Formula; Symmetry; Case; Functional; Remark; Result
GaAs (gallium arsenide); -; Ta in an interstitial position, net spin 2 μB at charge +1 and 1 μB at charge 0; DD-r2SCAN; such values missed their lab check; "relaxation energy in charge state +1, from the equilibrium geometry of charge state 0 0.20 eV; Huang-Rhys parameter for charge state +1, from the relaxed geometry of charge state 0 17; accepting-mode phonon energy ħΩ for charge state +1, along the +1/0 configuration coordinate 11 meV; relaxation energy in charge state 0, from the equilibrium geometry of charge state +1 0.19 eV; Huang-Rhys parameter for charge state 0, from the relaxed geometry of charge state +1 15; accepting-mode phonon energy ħΩ for charge state 0, along the +1/0 configuration coordinate 12 meV"
monoclinic gallium oxide; -; Ga vacancy complexed with a S-for-O substitution, on the Ga site with 4 O neighbours at a mean 1.84 Å and the O site with 4 Ga neighbours at a mean 2.01 Å, net spin 1 μB at charge +2 and 0 μB at charge +1, in a metastable form at charge +2 and +1; HSE; "it has rearranged away from the named sites; one charge is never the lowest (negative U); the same atoms are lower as another defect; such values missed their lab check"; "relaxation energy in charge state +2, from the equilibrium geometry of charge state +1 1.19 eV; Huang-Rhys parameter for charge state +2, from the relaxed geometry of charge state +1 32; accepting-mode phonon energy ħΩ for charge state +2, along the +2/+1 configuration coordinate 32 meV; relaxation energy in charge state +1, from the equilibrium geometry of charge state +2 1.35 eV; Huang-Rhys parameter for charge state +1, from the relaxed geometry of charge state +2 33; accepting-mode phonon energy ħΩ for charge state +1, along the +2/+1 configuration coordinate 35 meV"
diamond cubic Si; Fd-3m; In on Si's site next to interstitial O, net spin 0 μB at charge +1 and 1 μB at charge 0; HSE; such values missed their lab check; "relaxation energy in charge state +1, from the equilibrium geometry of charge state 0 0.24 eV; Huang-Rhys parameter for charge state +1, from the relaxed geometry of charge state 0 16; accepting-mode phonon energy ħΩ for charge state +1, along the +1/0 configuration coordinate 15 meV; relaxation energy in charge state 0, from the equilibrium geometry of charge state +1 0.33 eV; Huang-Rhys parameter for charge state 0, from the relaxed geometry of charge state +1 18; accepting-mode phonon energy ħΩ for charge state 0, along the +1/0 configuration coordinate 18 meV"
C; Fd-3m; Hf on C's site, net spin 0 μB at charge 0 and 1 μB at charge -1; r²SCAN; "one charge would lose its carrier to a band; from an extrapolated curve; such values missed their lab check"; "relaxation energy in charge state -1, from the equilibrium geometry of charge state 0 0.41 eV; Huang-Rhys parameter for charge state -1, from the relaxed geometry of charge state 0 23"
AlN (aluminum nitride); -; H in an interstitial position complexed with a B-for-Al substitution, net spin 0 μB at charge +1 and 1 μB at charge 0; DD-r2SCAN; "one charge is never the lowest (negative U); such values missed their lab check"; "relaxation energy in charge state +1, from the equilibrium geometry of charge state 0 1.37 eV; Huang-Rhys parameter for charge state +1, from the relaxed geometry of charge state 0 16; accepting-mode phonon energy ħΩ for charge state +1, along the +1/0 configuration coordinate 83 meV; relaxation energy in charge state 0, from the equilibrium geometry of charge state +1 0.91 eV; Huang-Rhys parameter for charge state 0, from the relaxed geometry of charge state +1 11; accepting-mode phonon energy ħΩ for charge state 0, along the +1/0 configuration coordinate 73 meV"
MgO (magnesium oxide); -; Nb-for-Mg substitution, net spin 0 μB at charge +3 and 1 μB at charge +2; DD-r2SCAN; such values missed their lab check; "relaxation energy in charge state +3, from the equilibrium geometry of charge state +2 1.34 eV; Huang-Rhys parameter for charge state +3, from the relaxed geometry of charge state +2 16; accepting-mode phonon energy ħΩ for charge state +3, along the +3/+2 configuration coordinate 80 meV; relaxation energy in charge state +2, from the equilibrium geometry of charge state +3 1.36 eV; Huang-Rhys parameter for charge state +2, from the relaxed geometry of charge state +3 17; accepting-mode phonon energy ħΩ for charge state +2, along the +3/+2 configuration coordinate 77 meV"
α-alumina; -; Ta in an interstitial position, net spin 1 μB at charge +4 and 0 μB at charge +3; HSE; "the same atoms are lower as another defect; an unsure charge correction; such values missed their lab check"; "relaxation energy in charge state +4, from the equilibrium geometry of charge state +3 1.44 eV; relaxation energy in charge state +3, from the equilibrium geometry of charge state +4 2.47 eV"
4H-SiC; P63mc; As on Si's site next to P on C's site, on the hexagonal site of C and the quasi-cubic site of Si, net spin 1 μB at charge +1 and 0 μB at charge 0; HISS; "one charge is never the lowest (negative U); the same atoms are lower as another defect; such values missed their lab check"; "relaxation energy in charge state +1, from the equilibrium geometry of charge state 0 0.81 eV; Huang-Rhys parameter for charge state +1, from the relaxed geometry of charge state 0 22; accepting-mode phonon energy ħΩ for charge state +1, along the +1/0 configuration coordinate 34 meV; relaxation energy in charge state 0, from the equilibrium geometry of charge state +1 0.67 eV; Huang-Rhys parameter for charge state 0, from the relaxed geometry of charge state +1 18; accepting-mode phonon energy ħΩ for charge state 0, along the +1/0 configuration coordinate 35 meV"
ordered Hf₀.₅Zr₀.₅O₂; Pc, monoclinic; Al-for-Hf substitution, net spin 2 μB at charge +1 and 1 μB at charge 0; HISS; "the same atoms are lower as another defect; such values missed their lab check"; "relaxation energy in charge state +1, from the equilibrium geometry of charge state 0 1.35 eV; Huang-Rhys parameter for charge state +1, from the relaxed geometry of charge state 0 41; accepting-mode phonon energy ħΩ for charge state +1, along the +1/0 configuration coordinate 28 meV; relaxation energy in charge state 0, from the equilibrium geometry of charge state +1 1.38 eV; Huang-Rhys parameter for charge state 0, from the relaxed geometry of charge state +1 40; accepting-mode phonon energy ħΩ for charge state 0, along the +1/0 configuration coordinate 30 meV"
HfSiO4; I41/amd; Mn on Hf's site, net spin 3 μB at charge 0 and 4 μB at charge -1; r²SCAN; "from an extrapolated curve; such values missed their lab check"; "relaxation energy in charge state 0, from the equilibrium geometry of charge state -1 1.14 eV; Huang-Rhys parameter for charge state 0, from the relaxed geometry of charge state -1 23"
rutile titanium dioxide; P4₂/mnm, tetragonal; Mo-for-Ti substitution, net spin 2 μB at charge 0 and 3 μB at charge -1, in a metastable form at charge 0; HSE; "depends on the cell's size; such values missed their lab check"; "relaxation energy in charge state 0, from the equilibrium geometry of charge state -1 0.75 eV; Huang-Rhys parameter for charge state 0, from the relaxed geometry of charge state -1 20; accepting-mode phonon energy ħΩ for charge state 0, along the 0/-1 configuration coordinate 28 meV; relaxation energy in charge state -1, from the equilibrium geometry of charge state 0 0.67 eV; Huang-Rhys parameter for charge state -1, from the relaxed geometry of charge state 0 19; accepting-mode phonon energy ħΩ for charge state -1, along the 0/-1 configuration coordinate 26 meV"
m-hafnium oxide; -; Lu-for-Hf substitution complexed with a F-for-O substitution, on the O site with 3 Hf neighbours at a mean 2.08 Å, net spin 1 μB at charge +1 and 0 μB at charge 0; DD-r2SCAN; "from an extrapolated curve; such values missed their lab check"; "relaxation energy in charge state +1, from the equilibrium geometry of charge state 0 1.23 eV; Huang-Rhys parameter for charge state +1, from the relaxed geometry of charge state 0 40"
GaN (gallium nitride); -; P-for-N substitution complexed with a Ca-for-Ga substitution, net spin 0 μB at charge +3 and 1 μB at charge +2, in a metastable form at charge +3; DD-r2SCAN; "it has rearranged away from the named sites; one charge is never the lowest (negative U); the same atoms are lower as another defect; such values missed their lab check"; "relaxation energy in charge state +3, from the equilibrium geometry of charge state +2 0.52 eV; Huang-Rhys parameter for charge state +3, from the relaxed geometry of charge state +2 15; accepting-mode phonon energy ħΩ for charge state +3, along the +3/+2 configuration coordinate 29 meV; relaxation energy in charge state +2, from the equilibrium geometry of charge state +3 0.59 eV; Huang-Rhys parameter for charge state +2, from the relaxed geometry of charge state +3 17; accepting-mode phonon energy ħΩ for charge state +2, along the +3/+2 configuration coordinate 29 meV"
rutile SnO2; P42/mnm; P on O's site, net spin 0 μB at charge +7 and 1 μB at charge +6, in a metastable form at charge +6; DD-r2SCAN; "it has rearranged away from the named sites; one charge is never the lowest (negative U); an unsure charge correction; from an extrapolated curve; such values missed their lab check"; "relaxation energy in charge state +6, from the equilibrium geometry of charge state +7 0.82 eV; Huang-Rhys parameter for charge state +6, from the relaxed geometry of charge state +7 30"
α-quartz germanium dioxide; -; Mg-for-Ge substitution, net spin 0 μB at charge 0 and 1 μB at charge -1, in a metastable form at charge 0; HSE; "it has rearranged away from the named sites; a lower electronic state was found; from an extrapolated curve; such values missed their lab check"; relaxation energy in charge state -1, from the equilibrium geometry of charge state 0 4.43 eV
InGaZnO₄ (IGZO); P2/m, monoclinic; In vacancy complexed with antisite Ga on the Zn sublattice, with its cations ordered, on the In site with 6 O neighbours at a mean 2.19 Å, net spin 1 μB at charge -1 and 0 μB at charge -2; HSE; "from an extrapolated curve; such values missed their lab check"; "relaxation energy in charge state -1, from the equilibrium geometry of charge state -2 1.04 eV; Huang-Rhys parameter for charge state -1, from the relaxed geometry of charge state -2 32"